crystal  symmetry  case  functional  remark  result  observed
orthorhombic C3 Ge1 Pb4  Amm2, #38  [001] axis strained uniaxially by +2%  r2SCAN meta-GGA  -  mean density of states in a window of roughly ±0.2 eV centred on E_F 0.170 states/eV per atom  -
rhombohedral Fe1 O4 Y1 Zn1  R3m, #160  -  GGA-PBEsol  -  mean density of states in a window of roughly ±0.2 eV centred on E_F 0.526 states/eV per atom; spin polarization around the Fermi energy 1.38 %; maximum local spin moment 3.354 Bohr magnetons  -
orthorhombic Fe4 S1 Te3  Pmm2, #25  +2% equibiaxial strain in (100), other strain components zero  optB88-vdW  doubtful  mean density of states in a window of roughly ±0.2 eV centred on E_F 0.766 states/eV per atom; spin polarization around the Fermi energy -9.52 %; maximum local spin moment 1.986 Bohr magnetons  -
rhombohedral bismuth ferrite  R3c, #161  -  r2SCAN meta-GGA  -  mean density of states in a window of roughly ±0.2 eV centred on E_F 0.381 states/eV per atom; spin polarization around the Fermi energy -45.55 %; maximum local spin moment 3.407 Bohr magnetons  ordered moment 3.8 μB (for Fe, approximate)
monoclinic C1 Si4  C2/m, #12  -  GGA-PBE  -  mean density of states in a window of roughly ±0.2 eV centred on E_F 0.073 states/eV per atom  -
alpha-ThSi2-type lanthanum disilicide  I4_1/amd, #141  -  r2SCAN meta-GGA  -  mean density of states in a window of roughly ±0.2 eV centred on E_F 0.427 states/eV per atom  -
cubic Ge1 Hf1  Fm-3m, #225  -  GGA-PBEsol  -  mean density of states in a window of roughly ±0.2 eV centred on E_F 0.263 states/eV per atom; average Fermi velocity 4.891 10⁵ m/s  -
monoclinic Ge1 Hf2 Si1  C2/m, #12  constrained to the Ti2SiGe lattice  WC  -  mean density of states in a window of roughly ±0.2 eV centred on E_F 0.297 states/eV per atom; average Fermi velocity 5.970 10⁵ m/s  -